Computed values

Sn2ZnPdSr (space group P4/nmm), (100) face, thickness t = 4.5 Å by HSE06 => calculated band gap 0.00 eV
Nb2SbO7F (space group Cmmm) by GGA-PBEsol => calculated band gap 1.36 eV
Ni7Pt5 (space group C2/m), (001) face, thickness t = 16.4 Å by HISS => calculated band gap 0.00 eV
AuScBa (space group P4/nmm), (100) face, thickness t = 7.2 Å by HSE06 => calculated band gap 0.00 eV